First-principles data

When orthorhombic Ag2InS2Cl (Cmc21) is calculated with a switching path (energies and Berry phases in r2SCAN+rVV10), the intrinsic coercive field is 33.4 MV/cm. When monoclinic WOSCl (C2) is calculated with a switching path (energies and Berry phases in r2SCAN), the intrinsic coercive field is 1.5 MV/cm. When Ge5Sb2Se8 (Cm) is calculated with a switching path (energies and Berry phases in r2SCAN+rVV10), the intrinsic coercive field is 2.1 MV/cm. When monoclinic CsKSn2O3 (Cm) is calculated with a switching path (energies and Berry phases in r2SCAN), the intrinsic coercive field is 9.1 MV/cm. We ran a switching path (energies and Berry phases in PBEsol) on AgZnScS3 (R3m) and found that its intrinsic coercive field is 115.2 MV/cm. We ran a switching path (energies and Berry phases in r2SCAN) on orthorhombic CdP2 (Pna21) and found that its intrinsic coercive field is 64.2 MV/cm.